adsorbate-free Au(111), surface Au atom (bonded to 9 Au, and to Ti of the adsorbate; level with the adsorbate-free surface's top heavy atom; one of 3 alike) beside the adsorbed product of the step TiCl4 → TiCl3* + Cl*, coverage 0.86 × 10¹⁴ cm⁻² / RPBE ΔSCF on r2SCAN+rVV10 geometries (remark: its lab check passed, but had no case like this; the real surface's full reconstruction is left out; the product may have lower forms) / Au 4f7/2 core-level binding energy relative to EF (calibrated against one experimental peak): 83.79 eV / Au 4f7/2 BE shift from the substrate signal: -0.15 eV